r2SCAN+rVV10 gives a top Mg atom (originally bonded to 5 F) carrying 1 CH3 (the surface has 1 F fewer) on MgF2 surface with (110) orientation (1.58 nm² surface cell) (remark: a state may be metastable) an atoms-in-molecules (AIM) Bader charge of Mg of 1.77 e, a combined Bader charge of the ligands of -0.80 e, an outward shift of the Mg atom of 0.04 Å, a shortest bond distance from the Mg atom to the surface of 1.94 Å and a remaining surface coordination of the Mg atom, ligands excluded of 4.
r2SCAN+rVV10 gives a top Mg atom (originally bonded to 5 O) carrying 2 OCH3 (the surface has 2 H on its O atoms) on bare MgO(100) (1.41 nm² cell) (remark: a state may be metastable) an atoms-in-molecules (AIM) Bader charge of Mg of 1.74 e, a combined Bader charge of the ligands of -1.71 e, an outward shift of the Mg atom of 1.12 Å, a shortest bond distance from the Mg atom to the surface of 1.98 Å and a remaining surface coordination of the Mg atom, ligands excluded of 2.
r2SCAN+rVV10 predicts that a top Mg atom (originally bonded to 5 Cl) carrying 1 py (py = pyridine) on MgCl2 surface with (10-14) orientation (1.56 nm² surface cell) has an atoms-in-molecules (AIM) Bader charge of Mg of 1.74 e, a combined Bader charge of the ligands of 0.02 e, an outward shift of the Mg atom of 0.33 Å, a shortest bond distance from the Mg atom to the surface of 2.44 Å and a remaining surface coordination of the Mg atom, ligands excluded of 5.